Task: estimate the B3PW91 result for Al1 As2 Cu1 P2 (C2, no. 5).
Answer: theoretical smallest direct gap 2.273 eV